First-principles data

* clean Ge(100)-p(2×2) with buckled dimers, band of the Ge-O stretch of O bonded to Ge and Mo (one mode per cell) at the reacting site after the step MoO2Cl2 → MoO2Cl* + Cl*, 1.3 nm² cell: rev-vdW-DF2 (remark: not checked against measurements; the product may have lower forms) IR intensity per cell with the field normal to the surface 4.4 km/mol
* hydroxylated m-HfO2(-111) with 2.3 terminal and 2.3 bridging OH groups per nm², band of the skeletal bend at W bonded to five F and two O (mixed with the skeletal bend at Hf bonded to F and six O; one mode per cell) at the reacting site after the step O-H* + WF6 → O-WF5* + HF, 1.3 nm² cell: rev-vdW-DF2 (remark: not checked against measurements; other bonds also changed, which the equation doesn't show; the product may have lower forms; less sure, as it couples to atoms that were held) IR intensity per cell with the field normal to the surface 14 km/mol
* bare Ru(0001), band of the rock of CH3 bonded to C (mixed with the wag of CH2 bonded to C and Zn; the 2nd highest in wavenumber of 4 such; one mode per cell) at the reacting site after the step ZnEt2 → ZnEt* + Et*, 1.0 nm² cell: PBEsol (remark: not checked against measurements; the product may have lower forms) IR intensity per cell with the field normal to the surface 45 km/mol
* OH-terminated α-cristobalite SiO2(101) with 4.9 single Si-OH groups per nm², band of the Mo-C stretch of CH2 bonded to C and Mo (one mode per cell) at the reacting site after the step O-MoCl4* + BEt3 → O-MoEtCl3* + BEt2Cl (earlier: MoCl5 binds at O-H and loses Cl as HCl), 1.6 nm² cell: r²SCAN+rVV10 (remark: not checked against measurements; the product may have lower forms) IR intensity per cell with the field normal to the surface 5.4 km/mol